First-principles data

formula & space group & case & functional & remark & formation energy [eV] \\
\hline
Ca3MgPd8 & P1 & neutral Ca vacancy (next to 4 Ca and 12 Pd), 36-atom cell, from the pure elements & HSE06 & doubtful: it includes the strain energy of another functional's geometry & 2.37 \\
Cd3HgZn2Te6 & P1 & neutral Te vacancy (site 2 of 6), 36-atom cell, from the pure elements & HSE06 & - & 2.11 \\
monoclinic Zr$_4$SiC$_2$ & P2$_1$/m, no. 11 & neutral $\mathrm{V_{Zr}}$ defect (4-fold site), supercell size: 28 atoms, reference: pure elements & HSE06 & doubtful: it includes the strain energy of another functional's geometry & 6.43 \\
monoclinic K$_2$SrCd$_2$O$_4$ & C2/m, no. 12 & neutral $\mathrm{Sr_{Cd}}$ defect, supercell size: 27 atoms, reference: pure elements & LDA & doubtful: it includes the strain energy of another functional's geometry & -2.76 \\
Ca6Mg2N & Fm-3m & neutral Ca interstitial, 36-atom cell, from the pure elements & rev-vdW-DF2 & doubtful: it includes the strain energy of another functional's geometry & 2.23 \\
tetragonal BaGa$_3$Al$_4$ & P4/mmm, no. 123 & neutral $\mathrm{V_{Ga}}$ defect (8-fold site), supercell size: 32 atoms, reference: pure elements & PBEsol & doubtful & 0.58 \\
monoclinic SnSi$_6$ & C2/m, no. 12 & neutral $\mathrm{V_{Si}}$ defect (site 2 of 6), Sn-rich case, periodic cell with 42 atoms & MACE-MPA-0 (machine-learned potential) & - & 2.19 \\
monoclinic NbW$_2$MoSe$_8$ & Cm, no. 8 & neutral $\mathrm{V_{W}}$ defect (site 1 of 2), supercell size: 24 atoms, reference: pure elements & optB88-vdW & doubtful: it includes the strain energy of another functional's geometry & 3.27 \\